Ta6Fe5Ni (Immm); DFT (r2SCAN); N_5d(EF) of Ta in states/(eV·Ta atom) 0.63; N_3d(EF) of Fe in states/(eV·Fe atom) 0.42; N_3d(EF) of Ni in states/(eV·Ni atom) 0.65
Li2CuP2O7 (lithium copper pyrophosphate) (C2/c); hybrid DFT (HSE06); max. abs. magnetic moment per Cu atom (within atomic spheres) 0.77 μ_B
C12H6F4 (P-1); r2SCAN+rVV10; me* 2.00 mₑ
double perovskite LiNd2IrO6; DFT (r2SCAN); mean Bader basin volume V_Bader of Li 2.9 Å³; mean Bader basin volume V_Bader of Nd 15.8 Å³; mean Bader basin volume V_Bader of Ir 11.0 Å³; mean Bader basin volume V_Bader of O 12.5 Å³